First-principles data

hybrid DFT (HSE06) predicts that interstitial cobalt in 4H-silicon carbide (4H polytype, charge +1, spin 1, about C3v symmetry, nucleus: C with 4 Si at 1.88 to 1.90 Å, 5.01 Å from the atom with the most spin, mean of 6 alike) has a principal ¹³C hyperfine value (smallest in size) of 1.17 MHz, a principal ¹³C hyperfine value (middle in size) of 1.25 MHz, a principal ¹³C hyperfine value (largest in size) of 1.81 MHz and a core-polarization part of the isotropic ¹³C hyperfine coupling of -0.05 MHz.
hybrid DFT (HSE06) gives a substitutional fluorine atom in cubic diamond (carbon) (charge +2, spin 1/2, about C3v symmetry, nucleus: C with 4 C at 1.53 to 1.57 Å, 2.31 Å from the atom with the most spin, mean of 6 alike) a principal ¹³C hyperfine value (smallest in size) of 10.9 MHz, a principal ¹³C hyperfine value (middle in size) of 11.0 MHz, a principal ¹³C hyperfine value (largest in size) of 14.9 MHz and a core-polarization part of the isotropic ¹³C hyperfine coupling of -0.93 MHz.